Computed values

* C14 ScOs2: vdW-DF-cx E_f -0.36 eV atom⁻¹